Simulation summary

[PBEsol] YAgSeS (P3m1), -1% biaxial strain in the (0001) plane: energy relative to the unstrained cell = 1.583 meV/atom, mean in-plane stress, positive in tension = -1.077 GPa
[r2SCAN+D3(BJ)] trigonal hafnium titanium telluride (Hf2TiTe6) (P-3m1, #164), +2% biaxial strain in the (0001) plane, other dimensions held (remark: doubtful): energy relative to the unstrained cell = 7.285 meV/atom
[PET-OMAD-S (machine-learned potential)] ZnNbF6 (P312), +1.6% biaxial strain in the (0001) plane: energy relative to the unstrained cell = 1.145 meV/atom, mean in-plane stress, positive in tension = 0.869 GPa
[MACE-MPA-0 (machine-learned potential)] Nb5Fe (P4/mmm), +0.8% biaxial strain in the (001) plane: energy relative to the unstrained cell = 1.930 meV/atom, mean in-plane stress, positive in tension = 2.246 GPa